First-principles data

zirconium monosilicide (ZrSi) in #216 | r2SCAN+rVV10 | density 3.53 g/cm³ | energy above competing phases 1380 meV/atom | cohesive energy 5.01 eV/atom [measured: ZrSi (phase not stated): density 5.65 g/cm³ (X-ray)]